First-principles data

Within r2SCAN+rVV10, 3R-MoTe2 is found to have a magnetization M of 0.00 μB/atom.
Within r2SCAN meta-GGA, orthorhombic La4C5 in Pbam, no. 55 is found to have a magnetization M of 0.00 μB/atom.
Within r2SCAN+rVV10, hexagonal Sn in P6_222, no. 180 is found to have a magnetization M of 0.00 μB/atom.
Within r2SCAN meta-GGA, monoclinic NaCoTiO4 in P2_1/m, no. 11 is found to have a magnetization M of 0.00 μB/atom.
orthorhombic NiPb3 in Pnma, no. 62 was studied in r2SCAN meta-GGA, where its magnetization M equals 0.00 μB/atom.
monoclinic AlHfTa5O16 in P2, no. 3 was studied in r2SCAN meta-GGA, where its magnetization M equals 0.00 μB/atom.
Within r2SCAN meta-GGA, tetragonal Ag4PbBi2CdCr16O56 in I4, no. 79 is found to have a magnetization M of 0.00 μB/atom.
Within r2SCAN+rVV10, rhombohedral MgGeS2 in R-3m, no. 166 is found to have a magnetization M of 0.00 μB/atom.
monoclinic Zr8Rh4Cu4InSn7 in P2, no. 3 was studied in r2SCAN meta-GGA, where its magnetization M equals 0.00 μB/atom.
cubic VPtAl in F-43m, no. 216 was studied in r2SCAN meta-GGA, where its magnetization M equals 0.00 μB/atom.
Within r2SCAN meta-GGA, Ba4Zn4Ge19 in I-42m is found to have a magnetization M of 0.00 μB/atom.
tetragonal HfCu4Si2 in P4_2/mnm, no. 136 was studied in r2SCAN meta-GGA, where its magnetization M equals 0.00 μB/atom.